First-principles data

We ran DFT-r2SCAN on interstitial P (P_i) diffusion in tantalum(III) nitride (space group P-62m) (equilibrium configuration P replacing N (host N ejected), highest transition state on the [001] path, 5 Ta and 5 N nearest neighbours, N sublattice displaced off ideal sites) and found that its shortest P-Ta interatomic distance is 2.25 Å, its shortest P-N interatomic distance is 2.71 Å and its off-center displacement of P from the vacancy at the nearest ideal N site is 0.13 Å.